DFT results

compound & symmetry & system & method & Zn magnetic moment in the lowest-energy configuration [μB] & relaxation volume Ω$_{rel}$ of the lowest-energy state [Å^3] & minimum Zn-N distance in the ground state [Å] \\
\hline
Ti$_{2}$N (dititanium nitride) & P4$_{2}$/mnm, No. 136 & vacancy-mediated Zn diffusion, replacing titanium, with a titanium-site vacancy as its partner & r2SCAN & 0 & -2.5 & 2.13 \\